Calculated properties

compound  symmetry  case  theory  remark  γ_surf [J m-2]
Mg4Pd3Au  #166  (11-20) face, 11.2 Å film  r2SCAN  -  1.11
Ti4PtZn  #123  (1 0 1) face, 8.9 Å film  WC  doubtful: it includes the strain energy of another functional's geometry  2.27
NH4At  P-43m  (110) surface, 9.2 Å film  SG4  doubtful: it includes the strain energy of another functional's geometry  0.12
Mn2AlSi  #123  (1 1 0) face, 6.1 Å film  r²SCAN+rVV10  -  1.43